First-principles data

r2SCAN+rVV10 predicts that the reaction Sc-O + H2O → Sc-OH + H-O of one molecule with one Sc-O bond in Sc2O3 in non-crystalline form (before reaction, with the molecule by one 2.02 Å bond chosen for a low TS, which joins the attacked Sc (6 O neighbours) and the leaving O (3 Sc neighbours, at 98° and 123° to the bond)) (remark: a learned potential made the glass; other bonds change too) has a Bader atomic charge Q of the attacked scandium centre of 2.07 e, a QTAIM charge of the leaving O atom of -1.33 e, a Bader effective charge of the O atom originating from the molecule of -1.32 e and a net Bader charge on the transferring H of 0.62 e.